Calculated properties

## orthorhombic NaSnP (space group Cmc2$_1$, orthorhombic), (10$\bar{1}$0) biaxial strain ε$_∥$ = +1%, ordered-cell indexing
DFT (PBE) results
unit-cell edge length a: 3.971 Å
b lattice parameter: 6.787 Å
unit-cell edge length c: 11.86 Å